DFT results

Compound & System & Method & Remark & ¹⁷O quadrupole coupling C_Q (eQV_zz/h) [MHz] & Electric field gradient asymmetry parameter \\
\hline
amorphous indium gallium oxide with an atomic In:Ga ratio of 1:2 & O atom (bonded to 2 In and 1 Ga; 2.34 Å from the defect) at an O vacancy holding one H (charge -1; as H on metal; the missing O was bonded to 1 In and 2 Ga; nearest metals Ga at 1.5 Å, In at 1.6 Å, Ga at 2.3 Å, Ga at 3.3 Å and In at 3.4 Å) & DFT (r2SCAN) & such values missed their lab check; a learned potential made the glass; metals trap two of the electrons, and in HSE06 such forms are almost never as stable as charge +1 & 5.20 & 0.32 \\